Calculated properties

Compound	Space group	Method	Width of the energy range where the principal components of Re ε differ in sign [eV]	Absorptive part ε_2 of the interband dielectric function averaged from 800 to 2500 nm
Ca5In4Al	P4/mmm	DFT (r2SCAN)	0.00	12
hexagonal LaPt2Al	P63/mmc, #194	DFT (r2SCAN)	0.00	35
orthorhombic Fe3Zn5	Cmmm, #65	DFT (r2SCAN)	0.00	26
tetragonal Zr4N3	I4/mmm, #139	DFT (r2SCAN)	0.00	37